Computed values

NaBaLaBr6 (P3) by MACE-MPA-0 (machine-learned potential) -> G_VRH 12.67 GPa, modulus of elasticity (Hill average) 33.00 GPa, elastic stiffness coefficient c11 40.93 GPa, elastic stiffness coefficient c12 17.82 GPa, elastic stiffness coefficient c13 22.99 GPa, elastic stiffness coefficient c33 42.39 GPa
Ni6AlTe2 (I4mm) by PET-OMat-S (machine-learned potential) -> G_VRH 47.28 GPa, modulus of elasticity (Hill average) 124.9 GPa, elastic stiffness coefficient c11 175.7 GPa, elastic stiffness coefficient c12 71.13 GPa, elastic stiffness coefficient c13 99.38 GPa, elastic stiffness coefficient c33 156.3 GPa
Nb5Sb (Cmmm) by PET-MAD-S 1.6 (machine-learned potential) -> G_VRH 52.04 GPa, modulus of elasticity (Hill average) 140.1 GPa, VRH Poisson's ratio 0.346, polycrystalline longitudinal elastic wave velocity vl 5.021 km s⁻¹, transverse elastic wave velocity in the polycrystal 2.438 km s⁻¹, θD^el 308.2 K
Pt3FePdNi3 (P4mm) by MACE-MPA-0 (machine-learned potential) -> G_VRH 76.19 GPa, modulus of elasticity (Hill average) 203.5 GPa, elastic stiffness coefficient c11 342.9 GPa, elastic stiffness coefficient c12 119.1 GPa, elastic stiffness coefficient c13 175.0 GPa, elastic stiffness coefficient c33 242.5 GPa
CsCdCl2Br (P4/mmm) by PBEsol -> G_VRH 15.15 GPa, modulus of elasticity (Hill average) 39.51 GPa, elastic stiffness coefficient c11 61.22 GPa, elastic stiffness coefficient c12 22.66 GPa, elastic stiffness coefficient c13 18.57 GPa
RePd2Co (I4/mmm) by PET-OMat-S (machine-learned potential) -> G_VRH 101.6 GPa, modulus of elasticity (Hill average) 264.5 GPa, elastic stiffness coefficient c11 291.7 GPa, elastic stiffness coefficient c12 198.9 GPa, elastic stiffness coefficient c13 167.6 GPa, elastic stiffness coefficient c33 348.3 GPa
BaSrCa2As2O (I4mm) by r²SCAN -> G_VRH 37.02 GPa, modulus of elasticity (Hill average) 89.90 GPa, elastic stiffness coefficient c11 113.8 GPa, elastic stiffness coefficient c12 31.19 GPa, elastic stiffness coefficient c13 25.09 GPa
Cu2CdSnS2Se2 (Pc) by PET-MAD-S 1.6 (machine-learned potential) -> G_VRH 21.76 GPa, modulus of elasticity (Hill average) 58.51 GPa, highest Γ-point phonon frequency of the simulation cell 317.8 cm⁻¹, total energy with respect to the Fmm2-ordered phase -2.158 meV atom⁻¹, VRH Poisson's ratio 0.344, polycrystalline longitudinal elastic wave velocity vl 4.168 km s⁻¹